First-principles data

Ir₂CuAl₄ (R3̄m) (strained +0.75% in shear between [11̄00] and [112̄0]) was studied in r²SCAN, where its mean distance to the nearest neighbour equals 2.501 Å, its shortest distance from Ir to its first shell of neighbours equals 2.474 Å and its longest distance from Ir to its first shell of neighbours equals 2.891 Å.

ZrTaSn (P4/nmm) was studied in vdW-DF3-opt2, where its density of states within about 0.2 eV of the Fermi level equals 0.517 states/eV per atom.

Within SevenNet-0 (machine-learned potential), ScCu₅ (F4̄3m) is found to have a shear modulus (Hill average) of 31.77 GPa, a Young's modulus (Hill average) of 87.11 GPa, an elastic constant C11 of 140.0 GPa, an elastic constant C12 of 98.97 GPa, an elastic constant C44 of 42.60 GPa and a Poisson's ratio (Hill average) of 0.371.

Ta5VC3 (P3m1) was studied in MACE-MPA-0 (machine-learned potential), where its elastic constant C44 equals 98.63 GPa, its Poisson's ratio (Hill average) equals 0.304, its longitudinal speed of sound in a polycrystal equals 5.679 km/s, its transverse speed of sound in a polycrystal equals 3.014 km/s and its elastic Debye temperature equals 421.9 K.

Within GGA-PBEsol, Y₄ZnGe₃ (P4/mmm) (remark: without LO-TO splitting) is found to have a highest zone-center phonon of 212 cm⁻¹.

Nb₂Te (P4/nmm) was studied in r2SCAN+D3(BJ)-ATM, where its volume equals 21.6 Å³ per atom.

Within GGA-PBEsol, SrAg₅Ga (I4̄m2) is found to have a formation energy of -0.18 eV per atom.

NbVRe₂ (Fm3̄m) was studied in GGA-PBEsol, where its phonon-limited resistivity at 300 K equals 12.4 μΩ cm.

HfMnCu3Zn (R3m) was studied in LDA (remark: not the ground state; doubtful: it includes the strain energy of another functional's geometry), where its formation energy equals 0.05 eV per atom.

Within r²SCAN, hafnium diphosphide (P4/nmm) is found to have a density of states within about 0.2 eV of the Fermi level of 0.310 states/eV per atom.

Within PET-OMat-S (machine-learned potential), Nb₄VCN₄ (P6̄m2) is found to have a lowest optical phonon at the zone centre (negative if imaginary) of 100.6 cm⁻¹.

Within rVV10, Na₂AcYTeS₃ (Pm) (remark: doubtful: it includes the strain energy of another functional's geometry) is found to have a formation energy of -1.80 eV per atom.